Calculated properties

La5Lu3Si8O28 (P1)
functional: SevenNet-0 (machine-learned potential)
volume: 13.2 Å³/atom

Ga3AlAs4 (P3m1), point defect N_As (site 6 of 8), 1 out of 24
functional: WC
remark: doubtful: it includes the strain energy of another functional's geometry
substitution energy: 0.33 eV

HfZr2SnSe8 (P-3m1), neutral Hf vacancy, 48-atom cell, from the pure elements
functional: HSE06+D3(BJ)
remark: doubtful: it includes the strain energy of another functional's geometry
formation energy: 7.11 eV

Ni2AuZn (I4/mmm)
functional: r2SCAN
volume: 12.9 Å³/atom

Ge3Sn2Pb3 (Fmm2)
functional: LAK
density of states within about 0.4 eV of the Fermi level: 0.144 states/eV per atom

TaNi2P2 (P-3m1)
functional: PET-OMat-S (machine-learned potential)
lowest optical phonon at the zone centre (negative if imaginary): 132.8 cm⁻¹

Au6AgSn (P-6m2), point defect Ag_Au[0] (site 2 of 2), 24-site supercell
functional: r2SCAN
mean outward shift of the defect site's first shell of neighbours: -0.006 Å
largest shift of a host atom: 0.028 Å

Ba2AgCu (Pmc21)
functional: HSEsol
density of states within about 0.4 eV of the Fermi level: 0.582 states/eV per atom

Y8PtSe3S4 (R-3m)
functional: optB88-vdW
density of states within about 0.4 eV of the Fermi level: 0.471 states/eV per atom

Zn6S5Se (C2)
functional: TASK
calculated widest gap near the Fermi level: 3.554 eV
calculated gap between filled and empty levels: 3.554 eV

Sr3As2 (strontium arsenide) (Immm), (010) face, 6.0 Å thick film
functional: r2SCAN+rVV10
surface energy: 0.50 J/m2

Ca3Mg7Zn2 (C2/m), neutral H interstitial, 36-atom cell
functional: BEEF-vdW
remark: doubtful: the cell, or its vacuum, may be too small for this result
density of states within about 0.4 eV of the Fermi level: 0.567 states/eV per atom